Compound & Space group & Case & Method & Remark & Result \\
\hline
the first transition state in the aqueous cleavage of the Si-N bond of Si(NH2)2F-NHSiH3 (a cluster model of silicon nitride) by OH⁻ & - & 1 further explicit water, etchant at 1 mol/L, associative path; at this point: Si-O forms & B3LYP-D4/C-PCM & - & distance between the central Si and the leaving N 1.722 Å; imaginary frequency magnitude 141 1/cm; forming Si–O bond distance 2.655 Å; ∠(incoming group···central atom–leaving group) 84 ° \\
gas-phase dissociation SiF(OMe)⁺ → SiF + OCH3⁺ (rearranged) & - & - & ωB97M-V//ωB97X-D3(BJ) & not checked against measurements & reaction energy for dissociation at 0 K 2.61 eV \\
bond scission of adsorbed HCN that gives CN* and H* on rhodium (111) & - & - & rev-vdW-DF2 & not checked against measurements & reaction energy relative to isolated adsorbed species, without coadsorbate interactions 0.02 eV \\
polar orthorhombic (Pca21) ZrO2 with Sr on 3.12% of the cation sites and compensating vacancies on 1.56% of the O sites & - & (111) film at +1% biaxial strain, one quasi-random Zr31SrO63 cell, uniform polarization reversal with oxygen crossing the cation planes, through Pbcm & HSE06 on r²SCAN+rVV10 geometries & not checked against measurements & energy barrier to polarisation reversal, ΔE$_b$ 162.4 meV per formula unit \\
gas-phase reaction Al(N(CH3)2)3 → AlH(N(CH3)2)2 + CH3NCH2 & - & - & rev-vdW-DF2//PBE0-D3(BJ) & the same calculation in ωB97M-V missed its lab check on main-group barriers & activation enthalpy of an individual reaction step at 298 K 157.6 kJ/mol \\
gas-phase dissociation SiMe2F2 → SiMeF2 + CH3 & - & - & ωB97M-V//ωB97X-D3(BJ) & not checked against measurements & dissociation energy at 0 K 4.25 eV \\
VNbP & Pnma, No. 62 & r2SCAN cell and atomic positions, with c > a > b & HSE06 + Boltzmann transport with a constant mean free path & the same calculation in r2SCAN missed its lab check & 295 K ordinary Hall coeff. (low field, B along a, − for electrons, + for holes) -2.79 ×10⁻¹⁰ m³/C; ordinary low-field Hall coefficient R$_H$ for B ∥ b at 295 K (negative for electrons) -0.921 ×10⁻¹⁰ m³/C; initial slope dρ_H/dB of the ordinary Hall resistivity at 295 K for B ∥ c (negative if electron-like) -1.13 ×10⁻¹⁰ m³/C; ordinary ⟨R$_H$⟩ (295 K, B → 0, orientation average) -1.61 ×10⁻¹⁰ m³/C \\
gas-phase ion-pair formation e⁻ + SiF3(NHtBu) → SiF3⁻ + NHtBu⁺ (rearranged) + e⁻ & - & - & r²SCAN-D4//ωB97X-D3(BJ) & not checked against measurements & thermodynamic energy threshold E$_{thr}$ at 0 K 7.43 eV \\
bond scission of adsorbed CH$_3$C(C)C(CH$_2$)(CH$_3$)O that gives CH$_3$C(C)C(CH)(CH$_3$)O* and H* on ruthenium (0001) & - & - & rev-vdW-DF2 & not checked against measurements & reaction energy relative to isolated adsorbed species, without coadsorbate interactions -0.08 eV \\
non-crystalline In–Ga–Zn oxide with [In]:[Ga]:[Zn] = 2:1:3 & - & O atom (bonded to 2 In and 1 Zn at 1.92 to 2.08 Å), quenched sample no. 2, free of defects & r2SCAN meta-GGA & such values missed their lab check; a learned potential made the glass & ¹⁷O quadrupolar coupling constant C_Q 5.07 MHz; electric field gradient asymmetry parameter 0.49 \\
reaction TiCpCl2* → TiCpCl* + Cl* on Al-terminated Al3Ti(110) & - & - & r²SCAN+rVV10//rev-vdW-DF2 & this method puts whole depositions too far uphill; may include the slab's own magnetism & reaction energy relative to isolated adsorbed species, without coadsorbate interactions 0.38 eV \\
Er-doped m-ZrO$_2$ (P21/c), 12.5 cat% Er, with 3.12% compensating O vacancies & - & fully relaxed Zr$_{28}$Er$_4$O$_{62}$ supercell, one special quasi-random structure & HSE06 hybrid DFT & not checked against measurements & direction-averaged optical permittivity 4.37 \\
3C-SiC (space group F-43m) doped with 3.0×10²¹ cm⁻³ Te occupying 6.25% of the C sites & - & neutral dopants in a periodic supercell, undoped r2SCAN lattice parameters, without SOC & TASK on r²SCAN geometries & the same calculation in HSE06 missed its lab check & optical effective mass for the same electron doping modeled by a rigid Fermi-level shift in the undoped host 0.434 m0; unscreened plasma energy E$_p$ for an equal density of conduction electrons in the frozen band structure of the undoped crystal 4.39 eV \\
gas-phase reaction CH2CCCCH2 → CH2CCCCH + H & - & - & a collision-limit estimate on ωB97M(2)//PBE0-D3(BJ) with Lindemann falloff & not checked against measurements & log k upper limit (base 10, k in s⁻¹) at 300 °C and 100 Pa N$_2$ -13.1 \\
Mo(cyclo[CCHCHCHCHCH])(CO)$_3$ on Mo(110) & - & - & rev-vdW-DF2 & this method missed its lab check & E$_{form}$ using solid Mo and CH$_4$, H$_2$O and H$_2$ gases as references 7.46 eV \\
near-interface N_O defect in a-Al$_2$O$_3$/In$_2$O$_3$(001) (bixbyite) & - & 2.5 Å past interface 1 into the bixbyite In$_2$O$_3$ & HSE06 hybrid DFT & one site in one model; a metastable level; this method missed its lab check & ε(+3/+2) relative to the valence band maximum of bixbyite In$_2$O$_3$ 1.58 eV; ε(+2/+1) relative to the valence band maximum of bixbyite In$_2$O$_3$ 1.75 eV; ε(+1/0) relative to the valence band maximum of bixbyite In$_2$O$_3$ 1.37 eV \\
near-interfacial H_i defect in an a-HfO$_2$/a-SiO$_2$ stack & - & within amorphous SiO$_2$, 0.4 Å off interface 2, attached to 1 O in charge state q = +1, to 1 Si in charge state q = -1 & TASK & one site in one model; shallow levels aren't counted; its depth differs with its charge & equilibrium charge state for E$_F$ = E$_{VBM}$ of a-HfO$_2$ 1 e; q(E$_F$ = E$_{CBM}$), a-HfO$_2$ -1 e \\
bare TiN(100) & - & tetrakis(dimethylamido)hafnium adsorbed on a full inhibitor layer of acetylacetone (enol) (bound by Hacac → C5H7O2* + ½ H2; 3.4 per nm²), less one molecule per cell,, 1.78 nm² cell, gas at 10 Pa & transition-state theory on optB88-vdW//r²SCAN+rVV10 & not checked against measurements; with estimated vibrations & log10 of the equilibrium site occupancy (fraction of sites) by the intact molecule at 250 °C, neglecting reactions -7.3 \\
reaction of [Ru(H$_2$O)$_6$]³⁺ with C$_7$H$_5$N$_2$⁻ in water to give [Ru(C$_7$H$_6$N$_2$)(OH)(H$_2$O)$_4$]²⁺ and H$_2$O & - & ligand, in any protonation state: benzimidazole & LC-ωPBE-D3(BJ)/SMD//B3LYP-D4 with no outer waters & the same calculation in ωB97M-V/SMD missed its lab check; the method's mean absolute error on like measurements is 8.8 log units & log stability constant (log₁₀ K) at 25 °C 34.0 \\
dissociative electron ionisation of an isolated PO$_2$I molecule giving neutral PO$_2$, I⁺ and 2 outgoing electrons & - & - & B2GP-PLYP-D3(BJ)//ωB97X-D3(BJ) & not checked against measurements & thermodynamic energy threshold E$_{thr}$ at 0 K 12.41 eV \\
wurtzite ZnO & P63mc & Mn on Zn's site, charge +1, spin 2, about Cs symmetry, nucleus: Zn with 4 O at 1.95 to 2.00 Å, 3.28 Å from the atom with the most spin & r²SCAN on HSE06 geometries & - & C$_Q$(⁶⁷Zn) 10.9 MHz; local spin population from Voronoi analysis 0.006 electrons \\
ligand-elimination step CuCl* + Si* → Cu* + SiCl* on Cu(111) & - & - & rev-vdW-DF2 & this method missed its lab check; the saddle is only one stage's, and another may be higher; a lower minimum lies just before the saddle; DFT didn't follow the whole path; the top lies below the separated reactants or products & barrier height from the separately adsorbed reactants -0.09 eV \\
unsupported 10-cation-layer slab model of the rutile (P42/mnm) TiO$_2$ (001) surface & - & 2×2 supercell, 8 H$_2$O adsorbed on each surface per 84 Å² cell & r²SCAN+rVV10 & not checked against measurements; sensitive to the arrangement of H & magnitude of the vacuum-level offset between the two faces 0.02 eV; IE shift vs. bare film (from bulk E$_v$, avg. of both faces) 0.13 eV \\
NiSi$_2$(111) slab with one Cu atom substituted at the Ni site 0.7 Å below its Si-terminated surface & - & - & RPBE on rescaled rev-vdW-DF2 geometries & the same calculation in rev-vdW-DF2 missed its lab check on pure metals & reaction energy for substituting Cu for Ni, consuming solid Cu and forming ferromagnetic solid Ni 1.48 eV; energy of segregation from the corresponding site 3.8 Å deep to this site (negative if favorable) -0.32 eV \\